Calculated properties

tetragonal Zr-Ti-Zn compound Zr4TiZn (110) in P4/mmm, No. 123, 4.4 Å thick layer by r2SCAN → workfunction 3.89 eV
monoclinic Sc2Hf2N3 (scandium hafnium nitride) in C2/m, No. 12, (110) face, 9.1 Å thick layer by r²SCAN+SOC → workfunction 3.58 eV